DFT results

compound & symmetry & case & method & remark & result \\
\hline
Ag4 cluster adsorbed on clean RuO$_2$(110) & - & unreacted on the surface & PBEsol & the same calculation in r2SCAN+rVV10 missed its lab check; the slab's magnetism may be an artefact & energy of the heaped or upright form less the flat-lying form 0.37 eV \\
hydroxylated α-cristobalite SiO$_2$(101) (single silanols, 4.9 OH/nm²) & - & band of the Si-O stretch of OH bonded to Hf and Si (one mode per cell) at the reacting site after the step O-H* + HfCl4 → O-HfCl3* + HCl, 1.6 nm² surface cell & PBEsol & the product may have lower forms & mean length of the stretching bonds 1.685 Å \\
InAl3As4 & P-43m & P on In's site, an ordered alloy & r2SCAN with HSE06 band edges & such peaks were too low in GaN & emission peak if radiative (hole capture at charge 0) 1.05 eV \\
MgO & Fm-3m & Ge on Mg's site, charge +1, spin 1/2, about Oh symmetry, nucleus: O with 1 Ge at 2.08 Å and 5 Mg at 2.13 to 2.15 Å, 2.08 Å from the atom with the most spin, mean of 6 alike & HSE06 & this charge is never the stable one & isotropic ¹⁷O hyperfine coupling a -92.0 MHz; axial ¹⁷O hyperfine coupling b (A∥ = a + 2b) -15.2 MHz; quadrupole coupling eQVzz/h of ¹⁷O -2.67 MHz; field-gradient asymmetry η 0.00; net spin on the atom (in its Voronoi cell) 0.093 electrons; net s spin on the atom (in its PAW sphere) 0.011 electrons \\